When the reaction MoOCl4 → MoOCl4* (in which the surface's O-H bond parts) on a-HfO2 slab with 6.7 surface OH per nm² (surface cell area 1.19 nm², p = 10 Pa) is calculated with transition-state theory on HSE06-D3(BJ)//r2SCAN+rVV10 (remark: r2SCAN+rVV10 missed its lab check on sticking probabilities; a structure isn't fully relaxed; includes a rearrangement of the surface; its electronic state is in doubt; one patch of a glass that a learned potential made; other bonds change too; with estimated vibrations), the log10 of the net rate per site in s⁻¹, ignoring competing reactions (150 °C) is -11.6, the log10 of the net rate per site in s⁻¹, ignoring competing reactions (250 °C) is -7.1, the log10 of the net rate per site in s⁻¹, ignoring competing reactions (350 °C) is -4.0 and the log10 of the net rate per site in s⁻¹, ignoring competing reactions (450 °C) is -1.8.
When the reaction Ru(tmm)(CO)3 → Ru(tmm)(CO)2* + CO (Ru(tmm)(CO)3 = tricarbonyl(trimethylenemethane)ruthenium) at a full inhibitor layer of (dimethylamino)dimethyl(octyl)silane (bound by SiMe2(nOct)(NMe2) + H* → SiC10H23* + C2H7N; 2.8 per nm²) on a-SiO2 slab with 4.1 surface OH per nm² (simulation cell cross-section 1.45 nm²) is calculated with r2SCAN+rVV10 (remark: not checked against measurements; from a constrained structure, not a true saddle; one patch of a glass that a learned potential made; the slab has a lower form), the transition-state energy (relative to the separated reactants) is 3.46 eV, the activation barrier (from the adsorbed state) is 4.21 eV and the shift of the transition-state energy by the inhibitor (inhibited less uninhibited surface, each at its best site) is 2.42 eV.
When HfCl4 adsorbed on a full inhibitor layer of trimethoxy(propyl)silane (bound by Si(nPr)(OMe)3 → SiC5H13O2* + CH2O* + ½ H2; 2.0 per nm²) on bare W(110) surface (simulation cell cross-section 1.48 nm²) is calculated with transition-state theory on r2SCAN+rVV10 (remark: not checked against measurements; a state may have taken a lower form of the layer; with estimated vibrations), the log10 of the prefactor of molecular desorption in s⁻¹ (250 °C) is 18.3.
We ran r2SCAN+rVV10 on the reaction Ru(EtCp)2 → C14H17Ru* + H* (by C-H scission, on the surface's metal atoms; Ru(EtCp)2 = bis(ethylcyclopentadienyl)ruthenium) at a full inhibitor layer of p-toluidine (bound by toluidine → C7H8N* + ½ H2; 5.6 per nm²) on clean (100)-oriented TiN surface (simulation cell cross-section 1.78 nm²) (remark: not checked against measurements; a surface atom is drawn up, over an unknown barrier; from a constrained structure, not a true saddle; its electronic state is in doubt) and found that its transition-state energy (relative to the separated reactants) is 6.63 eV, its activation barrier (from the adsorbed state) is 7.20 eV and its shift of the transition-state energy by the inhibitor (inhibited less uninhibited surface, each at its best site) is 6.30 eV.
When the reaction Cu(hfac)2 → Cu(hfac)* + hfac* (Cu(hfac)2 = bis(hexafluoroacetylacetonato)copper) at a full inhibitor layer of (dimethylamino)trimethylsilane (bound by SiMe3(NMe2) → SiC5H14N* + ½ H2; 1.9 per nm²), less one molecule per cell, on bare Ru(0001) (1.57 nm² cell) is calculated with rev-vdW-DF2//r2SCAN+rVV10 (remark: not checked against measurements), the reaction energy (from the separated reactants to the adsorbed products) is -3.82 eV.